DFT results

the second intermediate in the aqueous cleavage of the Si-Si bond of SiH2(OH)-SiH2SiH3 (a cluster model of silicon) by F⁻ (3 further explicit waters, etchant at 1 mol/L, associative path; at this point: with the bond broken and a new group on the center) was studied in B3LYP-D4/C-PCM, where its Si-Si bond distance (bond to the leaving group) equals 4.370 Å, its length of the new Si-F bond equals 1.632 Å and its angle between the newly bound group and the leaving group at the reaction center equals 136 °.

Within B3LYP-D4/C-PCM, the first intermediate in the aqueous cleavage of the Si-Si bond of SiH(SiH3)2-SiH3 (a cluster model of silicon) by F⁻ with NH4⁺ (3 further explicit waters, etchant at 1 mol/L, its parts already together, associative path; at this point: adduct) is found to have a Si-Si bond distance (bond to the leaving group) of 2.344 Å, a length of the new Si-F bond of 1.912 Å and an angle between the newly bound group and the leaving group at the reaction center of 91 °.

Within B3LYP-D4/C-PCM, the second transition state in the aqueous oxidation of the Si-Si bond of Si(SiH3)2F-SiH3 (a cluster model of silicon) by H2O2 (3 further explicit waters, etchant at 1 mol/L, multistep oxidation; at this point: Si-O forms, Si-Si breaks, O-O breaks and H transfer) is found to have a Si-Si bond distance (bond to the leaving group) of 2.460 Å and an absolute value of the imaginary frequency of 148 cm-1.

the intermediate in the aqueous oxidation of the Si-Si bond of Si(SiH3)F2-SiH3 (a cluster model of silicon) by peracetic acid (3 further explicit waters, etchant at 1 mol/L, multistep oxidation; at this point: adduct) was studied in B3LYP-D4/C-PCM, where its Si-Si bond distance (bond to the leaving group) equals 2.365 Å, its length of the new Si-O bond equals 1.878 Å and its angle between the newly bound group and the leaving group at the reaction center equals 85 °.

Within B3LYP-D4/C-PCM, the second intermediate in the aqueous cleavage of the Si-Si bond of SiH(NH2)2-SiH3 (a cluster model of silicon-rich nitride) by OH⁻ (3 further explicit waters, etchant at 1 mol/L, associative path; at this point: with the bond broken and a new group on the center) is found to have a Si-Si bond distance (bond to the leaving group) of 4.234 Å, a length of the new Si-O bond of 1.643 Å and an angle between the newly bound group and the leaving group at the reaction center of 46 °.

Within B3LYP-D4/C-PCM, the first transition state in the aqueous cleavage of the Si-Si bond of SiH2F-SiH3 (a cluster model of silicon) by water (3 further explicit waters, in pure water, associative path; at this point: Si-O forms and 2 H transfers) is found to have a Si-Si bond distance (bond to the leaving group) of 2.360 Å, an absolute value of the imaginary frequency of 378 cm-1, a r(Si–O, forming) of 1.881 Å and an angle between the incoming and leaving groups at the reaction center of 93 °.

Within B3LYP-D4/C-PCM, the intermediate in the aqueous oxidation of the Si-Si bond of SiH-Si under the dimer of a nine-atom cage cut from Si(100) and capped with H (a cluster model of silicon) by HO2⁻ (3 further explicit waters, etchant at 1 mol/L, multistep oxidation; at this point: with the bond whole) is found to have a Si-Si bond distance (bond to the leaving group) of 2.371 Å.

Within B3LYP-D4/C-PCM, the first transition state in the aqueous cleavage of the Si-Si bond of Si(SiH3)F2-SiH3 (a cluster model of silicon) by OH⁻ with N(CH3)4⁺ (3 further explicit waters, etchant at 1 mol/L, its parts already together, associative path; at this point: Si-O forms and 2 H transfers) is found to have a Si-Si bond distance (bond to the leaving group) of 2.345 Å, an absolute value of the imaginary frequency of 495 cm-1, a r(Si–O, forming) of 2.279 Å and an angle between the incoming and leaving groups at the reaction center of 83 °.